Calculations on the (1 1 1) surface plane of V3Sn (space group Pm-3n, no. 223) (top layer half a plane of V, then Sn) with DFT-r2SCAN yield a directionally averaged tensile surface stress of 1.4 N/m. With DFT-r2SCAN, we obtain for the (1 0 0) surface plane of Pd21Ge8 (space group I41/a, no. 88) (top layer half a plane of Pd, then Pd and Pd) a directionally averaged tensile surface stress of 1.6 N/m. Calculations on the (0 1 0) surface plane of Tb6CoTe2 (space group Pmc21, no. 26) (top layer Tb, then Te) with r2SCAN+rVV10 yield a directionally averaged tensile surface stress of 0.1 N/m. With DFT-r2SCAN, we obtain for the (10-10) surface plane of Ti6In2N (space group P-3m1, no. 164) (top layer TiIn, then 2 Ti) a directionally averaged tensile surface stress of 0.6 N/m. Calculations on the (1 1 1) surface plane of antiperovskite Co4N (top layer half a plane of N, then 4 Co) with DFT-r2SCAN yield a directionally averaged tensile surface stress of 2.0 N/m. With DFT-r2SCAN, we obtain for the (1 1 1) surface plane of Mg6Se5S (space group C2/m, no. 12) (top layer Mg2Se2, then Mg2SeS) a directionally averaged tensile surface stress of 0.7 N/m. With DFT-r2SCAN, we obtain for the (1 3 0) surface plane of Sc2TaRu3 (space group Cmmm, no. 65) (top layer half a plane of Ru, then Sc2Ta) a directionally averaged tensile surface stress of 0.9 N/m. Calculations on the (1 1 0) surface plane of L21 Ni2HfAl (top layer Ni2HfAl, then Ni2HfAl) with DFT-r2SCAN yield a directionally averaged tensile surface stress of 3.7 N/m. With r2SCAN+U, we obtain for the (0 1 0) surface plane of Ag2VO(P2O7) (space group P21/c, no. 14) (top layer O, then Ag) a directionally averaged tensile surface stress of 0.9 N/m. With r2SCAN+U, we obtain for the (1 0 0) surface plane of Sr3Fe2WO9 (space group C2/m, no. 12) (top layer O, then O) a directionally averaged tensile surface stress of 1.0 N/m. Calculations on the (0 0 1) surface plane of KLaTiO4 (space group P4/nmm, no. 129) (top layer K, then O) with DFT-r2SCAN yield a directionally averaged tensile surface stress of 0.4 N/m. With r2SCAN+U, we obtain for the (1 1 0) surface plane of Co2IrO6 (space group P42/mnm, no. 136) (top layer O (out of 3 O), then 2 O (out of 3 O) and Co4Ir2O6) a directionally averaged tensile surface stress of -0.3 N/m. Calculations on the (331) surface of cubic HfO2 (space group Fm-3m) (ending in O over Hf) with DFT-r2SCAN yield a directionally averaged tensile surface stress of 3.2 N/m. With DFT-r2SCAN, we obtain for the (112) surface of MnCu3 (space group I4/mmm) (ending in MnCu3 over MnCu3) a directionally averaged tensile surface stress of 1.6 N/m. Calculations on the (1 0 0) surface plane of BaGe5 (space group Imma, no. 74) (top layer BaGe5, then BaGe5) with DFT-r2SCAN yield a directionally averaged tensile surface stress of -0.1 N/m. Calculations on the (10-11) surface plane of Hf5Si3 (space group P63/mcm, no. 193) (top layer half a plane of Hf, then Si) with DFT-r2SCAN yield a directionally averaged tensile surface stress of 2.5 N/m. Calculations on the (1 1 -1) surface plane of Ca2NbN3 (space group C2/c, no. 15) (top layer half a plane of Ca2N2, then CaNb) with DFT-r2SCAN yield a directionally averaged tensile surface stress of -0.3 N/m. Calculations on the (1 0 1) surface plane of YScCu (space group Pnma, no. 62) (top layer YCu, then Y) with DFT-r2SCAN yield a directionally averaged tensile surface stress of 1.3 N/m. With DFT-r2SCAN, we obtain for the (21-30) surface plane of hexagonal ZnS (top layer ZnS, then ZnS) a directionally averaged tensile surface stress of 0.1 N/m. With DFT-r2SCAN, we obtain for the (0 1 0) surface plane of CuHg2InS4 (space group Pmn21, no. 31) (top layer 2 Hg, then 2 S) a directionally averaged tensile surface stress of 0.1 N/m. Calculations on the (100) surface of Zr5AlSn2 (space group I4/mcm) (ending in Zr over Sn) with DFT-r2SCAN yield a directionally averaged tensile surface stress of 1.2 N/m. With DFT-r2SCAN, we obtain for the (0 0 1) surface plane of V5CrSi2 (space group P-4m2, no. 115) (top layer half a plane of V, then V2Si) a directionally averaged tensile surface stress of 2.1 N/m. With r2SCAN+U, we obtain for the (110) surface of SrMnO3 (space group Pm-3m) (ending in half a plane of O over SrMnO) a directionally averaged tensile surface stress of -0.1 N/m. Calculations on the (1 1 1) surface plane of ZnMoO4 (space group P2/c, no. 13) (top layer O, then O) with DFT-r2SCAN yield a directionally averaged tensile surface stress of 1.2 N/m.